B substituting for C (site 2 of 7) in Sn2Si6C7Ge (Cm) (1 in 14) was studied in HSE06 hybrid DFT (remark: doubtful: the cell isn't fully relaxed), where its near-Fermi-level density of states (DOS, window half-width ≈ 0.4 eV) equals 0.017 states/eV per atom.
Within HSEsol, rhombohedral La-Ru-Pd-Al compound LaRuPd2Al4 (R-3m) is found to have a near-Fermi-level density of states (DOS, window half-width ≈ 0.4 eV) of 0.324 states/eV per atom.
Within rev-vdW-DF2, trigonal ordered Ta0.5Nb0.5WCo4 (P3m1) is found to have a near-Fermi-level density of states (DOS, window half-width ≈ 0.4 eV) of 1.497 states/eV per atom.
trigonal Mg-Y-Ir-Al compound Mg3Y3Ir2Al (P31m) was studied in HSE06 hybrid DFT, where its near-Fermi-level density of states (DOS, window half-width ≈ 0.4 eV) equals 0.497 states/eV per atom.
tetragonal Ti2Sr2As2OF2 (I4/mmm) was studied in r2SCAN meta-GGA, where its near-Fermi-level density of states (DOS, window half-width ≈ 0.4 eV) equals 0.334 states/eV per atom.
Cd_In (site 2 of 3) in orthorhombic ordered Mg0.5Zn1.5LaIn2 (C222) (1 in 12) was studied in DFT (PBEsol), where its near-Fermi-level density of states (DOS, window half-width ≈ 0.4 eV) equals 0.372 states/eV per atom.
rhombohedral Pt-Pd compound Pt3Pd5 (R-3m) was studied in WC, where its near-Fermi-level density of states (DOS, window half-width ≈ 0.4 eV) equals 1.653 states/eV per atom.
Within WC, hexagonal Cu-Al compound Cu3Al (P6_3/mmc) is found to have a near-Fermi-level density of states (DOS, window half-width ≈ 0.4 eV) of 0.308 states/eV per atom.